[r²SCAN] (11-20)-oriented Sn2GeSi surface (space group R3m, no. 160), 4.3 Å layer with hydrogen surface passivation (remark: doubtful: it includes the strain energy of another functional's geometry): surface energy relative to the bulk and H2 molecules = 0.353 J/m²